NOF3 (trifluoramine oxide) (space group Pnma), (001) surface plane
functional: r²SCAN+rVV10
specific surface energy: 0.08 J m-2

Nd2CoGe2(20-1) slab (space group C2/m)
functional: DFT-r2SCAN
specific surface energy: 0.73 J m-2

tetragonal tantalum(111) slab (space group P4_2/mnm)
functional: DFT-r2SCAN
specific surface energy: 2.83 J m-2
experimental value: Ta (Im-3m): mean surface energy = 2.5 J/m² (solid at melting point)

Cu2CdSiS4 (space group Pc), (10-2) surface
functional: DFT-r2SCAN
specific surface energy: 0.51 J m-2

CuPS(10-11) slab (space group P6_1)
functional: r²SCAN+rVV10
remark: may be polar
specific surface energy: 0.72 J m-2

AgTe2(210) slab (space group Pa-3)
functional: r²SCAN+rVV10
specific surface energy: 0.44 J m-2

K2TlP7(31-1) slab (space group Cc)
functional: r²SCAN+rVV10
remark: may be polar
specific surface energy: 0.36 J m-2

ScAsTe3(102) slab (space group Pnma)
functional: r²SCAN+rVV10
remark: may be polar
specific surface energy: 0.27 J m-2

monoclinic calcium gallate(100) slab
functional: DFT-r2SCAN
specific surface energy: 1.16 J m-2

Pt4PbGe6P6(10-11) slab (space group R-3)
functional: DFT-PBEsol
specific surface energy: 1.14 J m-2

Ba4HfTi3O12(211) slab (space group I4mm)
functional: DFT-r2SCAN
specific surface energy: 1.08 J m-2

BaCdTe2(001) slab (space group P2_1/c)
functional: DFT-r2SCAN
specific surface energy: 0.27 J m-2

Ru2B(20-21) slab (space group P6_3/mmc)
functional: DFT-r2SCAN
specific surface energy: 2.90 J m-2

ScFeCo2(110) slab (space group Fm-3m)
functional: DFT-r2SCAN
specific surface energy: 2.05 J m-2

Zn2Mo3O8(0001) slab (space group P6_3mc)
functional: DFT-r2SCAN
remark: may be polar
specific surface energy: 1.02 J m-2

In4GaN5(510) slab (space group Cmc2_1)
functional: r²SCAN+rVV10
specific surface energy: 1.70 J m-2

Y7In2CN4 (space group P-3m1), (10-11) surface
functional: DFT-r2SCAN
specific surface energy: 1.25 J m-2

La4As3 (space group I-43d), (310) surface
functional: r²SCAN+rVV10
specific surface energy: 1.13 J m-2

YZrRh (space group Pnma), (101) surface
functional: DFT-PBEsol
specific surface energy: 1.41 J m-2

Be2AsN3 (space group Imm2), (112) surface
functional: DFT-r2SCAN
remark: may be polar
specific surface energy: 1.95 J m-2

C49 zirconium disilicide(021) slab
functional: DFT-r2SCAN
specific surface energy: 1.44 J m-2

SrCaIn4Sb2As2 (space group P21/m), (101) surface
functional: r²SCAN+rVV10
remark: may be polar
specific surface energy: 0.76 J m-2

KIrO2(01-12) slab (space group R-3m)
functional: DFT-r2SCAN
specific surface energy: 1.27 J m-2

Bi12SiO20 (bismuth silicon oxide) (space group I-4), (211) surface plane
functional: DFT-r2SCAN
specific surface energy: 0.46 J m-2

Ac2ThSc3Bi4Sb2(131) slab (space group C2/m)
functional: DFT-r2SCAN
specific surface energy: 0.52 J m-2

Ba6CoSc2Ta3O18(0001) slab (space group P-6m2), without spin polarization
functional: r²SCAN+rVV10
remark: may be polar
specific surface energy: 1.93 J m-2

In2AsSe(110) slab (space group P4/mmm)
functional: DFT-r2SCAN
specific surface energy: 0.34 J m-2

Co3Be4B2(20-21) slab (space group P-62m), without spin polarization
functional: DFT-r2SCAN
specific surface energy: 2.46 J m-2

LiScIrSb(110) slab (space group F-43m)
functional: DFT-r2SCAN
specific surface energy: 1.14 J m-2

Zr6Ti2Re(201) slab (space group C2/m)
functional: DFT-r2SCAN
specific surface energy: 1.83 J m-2

KAlO2 (potassium aluminate) (space group Pna2_1), (010) surface plane
functional: r²SCAN+rVV10
specific surface energy: 1.53 J m-2

Sc2TaB6(11-26) slab (space group P6/mmm)
functional: DFT-r2SCAN
specific surface energy: 2.93 J m-2